First-principles data

RPBE on rescaled rev-vdW-DF2 geometries run on O/Pd(111) adlayer, 5.0 O atoms/nm² (remark: the same calculation in rev-vdW-DF2 missed its lab check on pure metals) finished: mean adsorption energy per O atom (O taken from gaseous H2O minus H2, negative if exothermic) = 1.40 eV
BEEF-vdW on rescaled rev-vdW-DF2 geometries run on layer of O atoms adsorbed on the (100) surface of NiAl terminated by Al, 4.5 O atoms/nm² (remark: the same calculation in rev-vdW-DF2 missed its lab check on pure metals; the clean slab may be magnetic; the layer reconstructs the surface, and other reconstructions may be lower) finished: mean adsorption energy per O atom (O taken from gaseous H2O minus H2, negative if exothermic) = -1.76 eV